Relaxed structures from a DFT study of these cases:
- an As vacancy with added H near the interface of Al2O3 on Ga-terminated GaAs(001)
- an As vacancy near the interface of Al2O3 on Ga-terminated GaAs(001)

They can include metastable forms and reference structures, such as a clean host or a free molecule. Learned potentials proposed many of the starting structures, and made any amorphous part.

A periodic cell (Al56As47Ga56H3O95, charge +2), relaxed in r2SCAN:
257
Lattice="11.3358 0 0 0 11.3358 0 -0.0466 0.1965 31.2178" pbc="T T T"
Ga 8.644 8.691 0.16
Ga 2.556 8.812 0.243
Ga 8.149 2.728 0.258
O 1.72 4.085 0.263
Ga 5.773 5.489 0.332
Ga 0.109 11.245 0.312
Ga 5.255 0.461 0.492
Ga 2.847 2.896 0.989
As 9.797 4.28 1.382
As 1.241 7.141 1.474
As 7.043 7.257 1.481
As 4.085 10.048 1.706
As 9.873 10.051 1.738
As 1.316 1.323 1.911
As 6.951 1.45 1.876
As 4.351 4.432 1.962
Ga 8.439 5.731 2.901
Ga 11.203 2.957 2.979
Ga 2.673 5.834 3.029
Ga 11.275 8.525 3.04
Ga 5.588 8.593 2.991
Ga 8.432 0.036 3.191
Ga 5.686 2.955 3.324
Ga 2.765 11.338 3.288
As 1.308 4.339 4.443
As 9.828 7.114 4.436
As 9.829 1.556 4.504
As 4.142 7.217 4.458
As 6.977 9.948 4.52
As 4.184 1.499 4.606
As 7.118 4.426 4.56
As 1.302 9.914 4.574
Ga 11.243 0.091 5.892
Ga 2.716 2.938 5.917
Ga 11.25 5.74 5.882
Ga 5.57 5.789 5.873
Ga 8.42 8.526 5.883
Ga 5.604 0.063 5.961
Ga 8.458 2.952 5.958
Ga 2.761 8.566 5.958
As 1.317 1.494 7.343
As 7.023 1.514 7.342
As 4.168 4.355 7.308
As 1.328 7.145 7.344
As 6.983 7.164 7.342
As 9.832 9.983 7.295
As 9.866 4.351 7.372
As 4.164 9.998 7.369
Ga 8.453 0.083 8.706
Ga 5.566 2.916 8.72
Ga 2.76 5.749 8.738
Ga 8.416 5.761 8.744
Ga 11.247 8.588 8.73
Ga 2.743 0.082 8.757
Ga 11.25 2.908 8.761
Ga 5.575 8.578 8.756
As 1.344 4.331 10.14
As 6.999 4.324 10.15
As 7.03 10.016 10.118
As 4.164 1.499 10.17
As 9.841 1.464 10.188
As 4.145 7.183 10.191
As 9.823 7.192 10.177
As 1.319 9.995 10.194
Ga 2.714 2.905 11.549
Ga 5.589 5.75 11.54
Ga 11.269 5.754 11.527
Ga 5.621 11.391 11.515
Ga 11.284 0.096 11.629
Ga 8.399 2.889 11.552
Ga 2.699 8.567 11.632
Ga 8.412 8.648 11.561
As 4.124 4.346 12.908
As 9.89 4.279 12.904
As 6.913 1.509 13.024
As 7.039 7.192 12.969
As 4.202 10.045 12.986
As 1.365 1.516 13.062
As 1.263 7.123 13.064
As 9.847 9.988 13.09
Ga 8.535 5.736 14.249
Ga 5.242 8.244 14.205
Ga 8.661 0.404 14.255
Ga 5.412 2.944 14.384
Ga 11.28 2.983 14.448
Ga 2.749 5.676 14.401
Ga 2.88 0.165 14.456
Ga 11.293 8.607 14.555
As 6.933 4.455 15.49
As 1.581 9.971 15.791
As 1.423 4.253 15.938
As 9.82 6.987 15.884
As 3.96 7.166 15.906
As 9.842 1.619 15.981
As 4.113 1.653 16.014
H 6.898 10.883 16.55
Ga 0.181 0.133 17.004
Ga 8.183 3.179 17.018
Ga 5.531 5.716 17.017
Ga 5.888 0.527 17.228
Ga 0.295 5.948 17.25
Ga 2.364 2.681 17.642
Ga 2.633 8.634 17.73
Ga 8.526 6.469 17.888
O 0.958 7.65 17.893
O 7.003 2.033 17.973
H 4.924 4.607 17.952
O 6.7 6.86 18.003
O 1.259 1.188 18.196
O 8.833 4.512 18.246
O 11.175 10.276 18.416
O 4.349 8.351 18.601
O 4.815 11.254 18.628
O 0.028 5.113 18.887
Al 11.106 8.568 18.853
O 2.804 3.868 19.019
O 9.584 7.558 19.057
O 2.374 9.964 19.205
Al 5.831 7.566 19.515
Al 10.052 4.055 19.644
Al 1.113 11.241 19.559
Al 7.335 2.335 19.685
Al 4.092 9.698 19.788
O 9.078 2.412 20.009
Al 5.099 0.761 20.097
O 6.381 3.789 20.146
Al 4.345 4.055 20.102
Al 1.395 4.781 20.138
O 4.904 6.011 20.21
O 6.821 0.748 20.329
O 0.296 3.2 20.332
O 1.898 6.634 20.306
O 6.076 9.308 20.346
O 7.332 6.907 20.442
O 0.014 8.65 20.63
O 4.318 2.232 20.693
Al 8.886 7.647 20.717
O 10.843 11.354 20.66
O 9.037 4.939 20.896
Al 7.212 5.204 20.881
O 1.829 0.867 20.992
Al 3.478 6.686 21.07
O 8.751 9.373 21.051
Al 9.695 1.242 21.187
O 3.894 8.421 21.153
Al 7.312 10.468 21.162
O 4.232 10.995 21.168
O 3.052 4.662 21.292
Al 0.597 7.113 21.438
Al 0.876 2.215 21.633
O 0.284 5.33 21.625
Al 10.396 9.892 21.565
Al 3.342 1.191 21.854
O 8.55 0.314 22.102
O 9.876 7.145 22.143
Al 5.012 9.264 22.297
Al 10.002 5.259 22.44
O 10.699 1.903 22.514
O 6.755 5.222 22.577
O 2.16 2.716 22.792
O 6.469 10.336 22.787
O 3.544 6.562 22.932
O 6.046 7.868 23.043
Al 2.976 4.466 23.054
O 1.049 7.683 23.055
O 6.662 2.118 23.246
O 9.006 3.857 23.317
O 10.776 9.764 23.277
Al 5.374 6.185 23.369
O 3.989 0.829 23.459
Al 7.219 3.795 23.548
O 4.624 4.376 23.633
O 3.722 9.391 23.618
Al 7.67 0.327 23.698
Al 2.637 7.913 23.843
Al 10.654 7.589 23.86
Al 9.83 2.439 23.967
O 10.665 5.793 24.054
Al 7.163 8.806 24.119
O 1.486 0.686 24.268
Al 5.343 1.593 24.281
O 8.278 10.156 24.481
Al 0.377 10.666 24.479
Al 3.076 10.886 24.476
Al 1.535 2.553 24.622
O 2.02 4.415 24.564
O 8.761 7.778 24.707
O 8.759 1.365 24.795
O 11.147 3.051 24.932
O 1.762 9.683 25.031
O 5.284 6.284 25.111
O 6.437 0.46 25.179
O 6.806 4.213 25.181
Al 5.001 4.44 25.439
Al 10.852 4.76 25.425
O 4.683 2.629 25.517
O 2.303 7.167 25.5
Al 9.474 9.38 25.515
O 11.013 8.191 25.564
O 6.128 8.943 25.632
O 10.596 10.778 25.826
O 3.992 11.388 25.942
Al 2.226 5.438 26.038
O 9.374 5.119 26.334
Al 1.322 8.462 26.259
Al 7.794 1.13 26.4
O 2.022 2.29 26.378
Al 5.845 7.329 26.377
Al 5.649 10.512 26.382
Al 8.938 7.082 26.522
Al 3.702 1.724 26.614
Al 7.597 4.553 26.744
O 3.735 4.839 26.658
O 0.611 5.196 26.751
O 7.322 6.491 26.853
O 7.921 2.76 27.018
O 8.855 8.903 27.097
O 4.592 7.219 27.599
Al 10.538 11.086 27.559
O 6.685 11.479 27.595
O 9.073 0.679 27.794
Al 0.855 2.292 27.784
O 6.022 4.503 27.799
O 2.08 9.009 27.774
O 4.819 9.823 27.852
O 0.699 0.547 28.027
O 10.66 3.149 27.987
O 9.944 6.91 27.995
Al 10.384 5.161 28.108
O 4.339 1.661 28.23
Al 4.481 5.523 28.275
Al 9.002 2.627 28.419
Al 3.734 8.523 28.41
O 10.999 9.687 28.503
O 8.594 4.497 28.725
Al 9.644 8.542 28.77
Al 4.799 11.291 28.789
Al 1.411 10.344 28.93
O 1.85 2.833 29.131
O 2.992 5.393 29.111
Al 7.675 11.442 29.214
Al 6.922 4.838 29.294
O 3.006 11.281 29.311
Al 3.124 1.712 29.547
O 0.071 5.327 29.595
O 5.653 6.01 29.737
O 8.413 9.831 29.708
Al 1.691 4.571 29.804
O 8.267 1.834 29.871
O 3.517 8.478 30.09
O 5.996 11.435 30.083
H 10.755 0.947 30.393
O 9.766 7.716 30.472
O 1.151 10.126 30.711
O 6.891 4.213 30.931
O 3.931 1.965 31.067
Ga 10.836 6.253 31.144

A periodic cell (Al56As47Ga56H3O95), relaxed in r2SCAN:
257
Lattice="11.3358 0 0 0 11.3358 0 -0.0466 0.1965 31.2178" pbc="T T T"
Ga 8.661 8.703 0.168
Ga 2.565 8.825 0.237
Ga 8.16 2.746 0.265
O 1.725 4.091 0.268
Ga 5.79 5.508 0.335
Ga 0.126 11.26 0.315
Ga 5.267 0.477 0.496
Ga 2.864 2.909 0.99
As 9.817 4.292 1.379
As 1.262 7.152 1.471
As 7.07 7.266 1.484
As 4.106 10.056 1.698
As 9.898 10.059 1.738
As 1.343 1.33 1.91
As 6.969 1.457 1.876
As 4.372 4.442 1.96
Ga 8.469 5.74 2.911
Ga 11.229 2.967 2.979
Ga 2.7 5.847 3.031
Ga 11.305 8.536 3.046
Ga 5.62 8.61 2.991
Ga 8.456 0.042 3.191
Ga 5.712 2.967 3.328
Ga 2.794 11.347 3.29
As 1.341 4.346 4.434
As 9.864 7.122 4.434
As 4.183 7.229 4.442
As 9.859 1.557 4.488
As 7.012 9.953 4.523
As 4.216 1.505 4.603
As 7.151 4.432 4.559
As 1.338 9.92 4.574
Ga 11.273 0.098 5.891
Ga 2.753 2.948 5.921
Ga 11.29 5.747 5.887
Ga 5.612 5.81 5.873
Ga 8.464 8.532 5.897
Ga 5.642 0.075 5.97
Ga 8.496 2.945 5.954
Ga 2.815 8.576 5.954
As 1.351 1.498 7.326
As 7.067 1.517 7.341
As 9.91 4.336 7.349
As 4.213 4.375 7.289
As 1.393 7.147 7.321
As 7.032 7.167 7.343
As 9.88 9.989 7.297
As 4.215 9.999 7.366
Ga 2.776 0.083 8.744
Ga 8.487 0.074 8.727
Ga 5.621 2.951 8.714
Ga 8.457 5.727 8.736
Ga 2.818 5.762 8.745
Ga -0.002 8.597 8.719
Ga 11.294 2.91 8.767
Ga 5.648 8.602 8.776
As 4.193 1.533 10.1
As 1.405 4.329 10.131
As 9.926 7.139 10.089
As 9.882 1.476 10.176
As 7.048 4.321 10.173
As 4.215 7.19 10.18
As 1.387 10 10.197
As 7.091 10.018 10.154
Ga 5.634 0.146 11.485
Ga 0.001 5.743 11.534
Ga 8.558 8.555 11.496
Ga 11.311 0.098 11.622
Ga 2.774 2.906 11.552
Ga 8.437 2.858 11.6
Ga 5.644 5.776 11.575
Ga 2.82 8.593 11.648
As 4.191 4.329 12.917
As 9.946 4.273 12.913
As 7.129 7.205 12.92
As 4.303 10.087 12.947
As 1.399 1.521 13.038
As 6.98 1.47 13.032
As 1.356 7.138 13.028
As 9.899 9.96 12.986
Ga 8.559 5.732 14.23
Ga 6.119 9.033 14.269
Ga 8.064 10.951 14.322
Ga 2.946 0.179 14.397
Ga 5.524 2.947 14.393
Ga 2.83 5.709 14.387
Ga 11.227 2.869 14.471
Ga 0.05 8.675 14.455
As 4.412 7.265 15.473
As 7.087 4.397 15.574
As 9.74 1.235 15.724
As 9.913 7.077 15.799
As 1.683 9.98 15.768
As 1.361 4.333 15.934
As 4.141 1.656 15.982
Ga 8.264 2.786 16.891
Ga 5.664 5.822 16.93
H 6.637 10.541 16.876
Ga 0.213 0.13 16.979
Ga 3.03 8.243 17.169
Ga 5.758 0.404 17.313
Ga 0.25 6.047 17.364
Ga 2.376 2.75 17.579
Ga 8.436 7.401 17.628
O 1.274 7.644 17.849
O 6.923 1.835 17.911
H 4.876 4.886 17.888
O 6.65 7.16 17.951
O 1.257 1.282 18.169
O 8.717 3.696 18.423
O 11.235 10.375 18.451
O 4.266 8.436 18.581
O 4.603 11.278 18.736
O 11.284 5.079 18.913
O 2.823 3.875 19.017
O 9.527 7.565 19.019
Al 0.738 8.902 19.01
Al 7.485 2.45 19.508
O 2.12 10.002 19.474
Al 1.028 0.128 19.602
Al 5.773 7.641 19.553
Al 9.998 3.906 19.674
Al 3.885 9.761 19.758
O 6.336 3.805 20.07
Al 4.343 4.04 20.122
Al 1.354 4.751 20.133
Al 5.147 0.768 20.156
O 4.85 6.049 20.189
O 6.866 0.743 20.304
O 9.056 2.356 20.349
O 1.821 6.613 20.317
O 0.285 3.171 20.353
O 6.045 9.324 20.42
O 7.258 6.924 20.453
Al 8.86 7.622 20.629
O 0.067 8.613 20.642
O 4.332 2.235 20.757
Al 7.183 5.208 20.825
O 10.842 11.34 20.758
O 9.004 4.947 20.87
O 1.808 0.976 21.034
Al 3.42 6.687 21.047
O 3.825 8.428 21.111
O 8.736 9.345 21.064
Al 7.32 10.481 21.178
O 4.21 10.996 21.225
O 3.026 4.66 21.295
Al 9.683 1.163 21.371
Al 0.513 7.057 21.465
Al 10.402 9.807 21.534
Al 0.847 2.279 21.72
O 0.278 5.262 21.687
Al 3.341 1.197 21.861
O 9.893 7.136 22.085
O 8.524 0.237 22.214
Al 4.975 9.301 22.216
Al 9.958 5.249 22.421
O 6.709 5.203 22.538
O 10.719 1.867 22.645
O 6.443 10.325 22.83
O 2.119 2.777 22.869
O 3.504 6.566 22.921
O 5.989 7.88 23.028
Al 2.923 4.513 23.064
O 1.016 7.654 23.073
O 6.638 2.115 23.261
O 8.983 3.857 23.327
Al 5.348 6.198 23.335
O 10.729 9.712 23.29
O 3.948 0.86 23.487
Al 7.194 3.796 23.517
O 4.577 4.384 23.635
O 3.679 9.409 23.589
Al 7.621 0.342 23.746
Al 2.609 7.927 23.825
Al 10.613 7.616 23.851
Al 9.804 2.468 24.035
O 10.596 5.817 24.054
Al 7.09 8.87 24.076
O 1.457 0.696 24.293
Al 5.306 1.627 24.285
Al 0.341 10.672 24.457
Al 3.043 10.894 24.472
Al 1.507 2.581 24.647
O 1.977 4.471 24.598
O 8.208 10.19 24.565
O 8.744 7.811 24.685
O 8.72 1.391 24.842
O 11.125 3.084 24.993
O 1.723 9.689 25.021
O 5.267 6.29 25.088
O 6.385 0.497 25.21
O 6.782 4.213 25.165
Al 4.972 4.459 25.418
Al 10.858 4.808 25.427
O 4.653 2.651 25.533
O 2.304 7.196 25.509
Al 9.437 9.389 25.512
O 10.981 8.177 25.588
O 6.077 8.96 25.62
O 10.573 10.782 25.819
O 3.951 11.388 25.956
Al 2.22 5.478 26.059
O 9.367 5.129 26.347
Al 5.83 7.339 26.347
Al 1.296 8.475 26.252
Al 7.763 1.152 26.422
O 2.008 2.311 26.396
Al 5.62 10.526 26.377
Al 8.938 7.098 26.509
Al 3.681 1.727 26.618
Al 7.579 4.571 26.716
O 3.733 4.867 26.668
O 0.599 5.245 26.775
O 7.314 6.505 26.82
O 7.905 2.784 27.043
O 8.838 8.912 27.105
Al 10.521 11.092 27.549
O 4.595 7.234 27.596
O 6.662 11.493 27.613
O 9.056 0.686 27.804
Al 0.845 2.301 27.795
O 6.034 4.525 27.811
O 2.07 9.023 27.767
O 4.812 9.838 27.858
O 0.683 0.555 28.024
O 10.658 3.162 28.005
O 9.92 6.92 28.005
Al 10.382 5.179 28.116
O 4.338 1.68 28.229
Al 4.497 5.54 28.278
Al 8.997 2.655 28.434
Al 3.727 8.538 28.398
O 10.99 9.698 28.5
O 8.616 4.513 28.764
Al 9.635 8.553 28.769
Al 4.814 11.313 28.783
Al 1.405 10.357 28.921
O 1.846 2.839 29.139
O 3.022 5.386 29.136
Al 7.68 11.455 29.219
Al 6.94 4.859 29.299
O 3.005 11.296 29.303
Al 3.126 1.723 29.548
O 0.088 5.349 29.594
O 5.678 6.04 29.74
O 8.413 9.843 29.716
Al 1.7 4.58 29.81
O 8.272 1.846 29.881
O 3.509 8.478 30.077
O 6.001 11.449 30.088
H 10.772 0.967 30.4
O 9.78 7.732 30.474
O 1.156 10.136 30.704
O 6.893 4.222 30.933
O 3.944 1.979 31.062
Ga 10.85 6.269 31.146

A periodic cell (Al56As47Ga56H3O95), relaxed in r2SCAN:
257
Lattice="11.3358 0 0 0 11.3358 0 -0.0466 0.1965 31.2178" pbc="T T T"
O 1.735 4.105 0.246
Ga 8.647 8.703 0.167
Ga 2.566 8.83 0.242
Ga 8.151 2.744 0.277
Ga 5.776 5.506 0.342
Ga 0.111 11.261 0.321
Ga 5.252 0.476 0.49
Ga 2.846 2.909 0.985
As 9.793 4.3 1.396
As 1.24 7.165 1.485
As 7.036 7.275 1.495
As 4.079 10.068 1.715
As 9.864 10.07 1.749
As 1.308 1.347 1.917
As 6.936 1.466 1.887
As 4.341 4.449 1.971
Ga 8.425 5.744 2.929
Ga 11.187 2.969 3.008
Ga 5.574 8.609 3.017
Ga 2.659 5.847 3.055
Ga 11.26 8.54 3.063
Ga 8.409 0.046 3.216
Ga 5.664 2.968 3.347
Ga 2.744 11.353 3.304
As 9.802 1.571 4.523
As 1.282 4.357 4.468
As 9.805 7.132 4.457
As 4.118 7.237 4.481
As 6.946 9.964 4.55
As 4.154 1.514 4.626
As 7.092 4.442 4.583
As 1.277 9.935 4.595
Ga 11.203 0.101 5.932
Ga 5.54 5.806 5.912
Ga 11.212 5.752 5.924
Ga 8.388 8.537 5.924
Ga 5.556 0.075 6.007
Ga 2.68 2.946 5.956
Ga 8.423 2.959 5.996
Ga 2.728 8.583 5.997
As 4.129 4.369 7.333
As 9.787 10 7.331
As 1.27 1.508 7.376
As 6.982 1.521 7.371
As 9.818 4.364 7.409
As 1.281 7.167 7.372
As 6.943 7.183 7.379
As 4.106 10.019 7.419
Ga 2.656 0.087 8.836
Ga 8.388 0.08 8.769
Ga 5.523 2.925 8.762
Ga 11.192 2.91 8.814
Ga 2.713 5.766 8.768
Ga 8.356 5.764 8.806
Ga 5.54 8.609 8.813
Ga 11.198 8.605 8.788
As 4.118 1.505 10.194
As 9.771 1.473 10.233
As 1.293 4.347 10.164
As 6.937 4.32 10.202
As 4.088 7.205 10.204
As 9.757 7.217 10.215
As 6.979 10.029 10.198
As 1.208 10.019 10.284
Ga 5.555 0.089 11.61
Ga 2.665 2.911 11.572
Ga 8.312 2.855 11.636
Ga 5.52 5.774 11.575
Ga 11.21 5.775 11.554
Ga 2.67 8.605 11.669
Ga 8.365 8.648 11.68
Ga 11.089 11.408 11.776
As 9.83 4.293 12.92
As 4.041 4.381 12.933
As 6.894 7.21 12.994
As 4.169 10.006 13.024
As 1.3 1.518 13.052
As 6.884 1.487 13.12
As 1.207 7.164 13.064
As 9.566 10.082 13.296
Ga 8.396 5.742 14.2
Ga 2.843 0.17 14.419
Ga 5.379 2.977 14.364
Ga 11.21 2.954 14.442
Ga 2.665 5.706 14.427
Ga 5.449 8.523 14.525
Ga 11.228 8.716 14.478
Ga 7.948 0.119 14.963
H 6.378 9.343 15.48
As 6.947 4.421 15.562
As 9.879 6.961 15.768
As 1.55 9.987 15.781
As 9.838 1.516 15.856
As 1.347 4.252 15.932
As 3.94 7.132 15.869
As 4.115 1.624 15.978
Ga 8.281 3.007 16.934
Ga 0.198 0.196 17.007
Ga 6.098 0.459 16.963
Ga 5.554 5.763 17.013
Ga 0.264 5.929 17.324
Ga 2.405 2.699 17.605
Ga 8.438 7.323 17.565
Ga 2.704 8.551 17.62
O 7.024 1.903 17.91
O 6.695 7.069 17.944
O 0.962 7.642 17.895
H 5.042 4.699 18.067
O 1.305 1.224 18.207
O 5.078 11.125 18.445
O 8.746 3.849 18.489
O 11.22 10.353 18.456
O 4.394 8.326 18.588
Al 11.198 8.649 18.848
O -0.013 5.086 18.945
O 2.838 3.905 18.974
O 9.565 7.816 18.973
O 2.436 9.993 19.146
Al 7.598 2.47 19.524
Al 5.868 7.585 19.541
Al 1.194 11.267 19.547
Al 10.101 3.897 19.698
Al 4.146 9.711 19.686
Al 5.338 0.77 19.845
Al 4.441 4.054 20.023
O 6.457 3.792 20.123
Al 1.452 4.738 20.137
O 4.973 6.045 20.207
O 7.013 0.76 20.278
O 9.215 2.315 20.26
O 1.939 6.598 20.29
O 0.406 3.166 20.38
O 7.407 6.886 20.393
O 6.172 9.269 20.4
O 4.431 2.192 20.48
O 0.085 8.613 20.623
Al 8.932 7.665 20.677
Al 7.31 5.185 20.846
O 10.974 11.301 20.776
O 9.122 4.915 20.909
O 1.945 0.869 21.001
Al 3.527 6.695 21.027
O 4.414 11.02 20.977
O 3.93 8.44 21.1
O 8.816 9.374 21.096
Al 7.395 10.513 21.173
Al 9.799 1.144 21.34
O 3.149 4.632 21.257
Al 0.652 7.074 21.434
Al 3.557 1.113 21.649
Al 10.48 9.821 21.593
Al 0.974 2.185 21.69
O 0.38 5.301 21.683
O 9.947 7.142 22.099
O 8.618 0.261 22.21
Al 5.105 9.241 22.207
Al 10.068 5.255 22.435
O 10.814 1.846 22.627
O 6.821 5.221 22.553
O 2.158 2.807 22.85
O 6.519 10.327 22.804
O 3.585 6.58 22.893
Al 2.993 4.49 23.025
O 1.101 7.689 23.042
O 6.098 7.864 23.022
O 4.049 0.844 23.335
O 6.716 2.125 23.25
O 9.071 3.859 23.344
Al 5.423 6.182 23.322
O 10.801 9.712 23.328
Al 7.28 3.801 23.531
O 3.774 9.421 23.536
O 4.656 4.397 23.598
Al 7.702 0.356 23.74
Al 10.704 7.625 23.847
Al 2.697 7.939 23.804
Al 9.891 2.452 24.013
O 10.689 5.831 24.062
Al 7.183 8.859 24.09
Al 5.357 1.616 24.233
O 1.544 0.705 24.268
Al 3.12 10.917 24.382
Al 0.429 10.688 24.475
Al 1.575 2.608 24.615
O 2.07 4.48 24.582
O 8.285 10.196 24.552
O 8.808 7.815 24.693
O 8.793 1.398 24.842
O 11.191 3.091 24.984
O 1.821 9.692 24.98
O 5.31 6.298 25.074
O 6.45 0.505 25.186
O 6.826 4.216 25.169
Al 5.012 4.46 25.389
Al 10.895 4.806 25.434
O 4.671 2.649 25.463
O 2.375 7.204 25.486
Al 9.52 9.399 25.505
O 11.062 8.199 25.576
O 6.135 8.966 25.608
O 10.653 10.794 25.829
O 4.019 11.415 25.869
Al 2.274 5.482 26.043
Al 1.376 8.49 26.224
O 9.405 5.139 26.348
Al 5.862 7.347 26.338
Al 7.812 1.162 26.415
O 2.047 2.316 26.376
Al 5.664 10.539 26.352
Al 8.969 7.112 26.51
Al 3.718 1.733 26.576
Al 7.612 4.579 26.728
O 3.788 4.867 26.656
O 0.652 5.246 26.764
O 7.346 6.517 26.818
O 7.939 2.791 27.044
O 8.895 8.931 27.093
O 4.629 7.249 27.589
Al 10.557 11.105 27.56
O 6.694 11.501 27.598
O 9.089 0.696 27.803
Al 0.876 2.32 27.771
O 6.069 4.535 27.817
O 2.098 9.044 27.754
O 4.822 9.859 27.821
O 0.715 0.576 28.029
O 10.683 3.175 27.999
O 9.949 6.933 28.004
Al 10.402 5.19 28.118
O 4.358 1.681 28.195
Al 4.525 5.551 28.269
Al 9.024 2.662 28.44
Al 3.752 8.552 28.39
O 11.016 9.718 28.523
O 8.637 4.524 28.766
Al 9.663 8.566 28.773
Al 4.832 11.322 28.767
Al 1.432 10.371 28.929
O 1.877 2.865 29.113
O 3.032 5.418 29.105
Al 7.695 11.464 29.216
Al 6.959 4.869 29.311
O 3.031 11.308 29.295
Al 3.147 1.739 29.522
O 0.099 5.364 29.596
O 5.685 6.044 29.744
O 8.42 9.848 29.71
Al 1.72 4.602 29.79
O 8.281 1.854 29.882
O 3.513 8.509 30.068
O 6.007 11.457 30.08
H 10.756 0.955 30.396
O 9.775 7.736 30.478
O 1.173 10.16 30.713
O 6.891 4.226 30.94
O 3.938 1.988 31.052
Ga 10.849 6.269 31.155
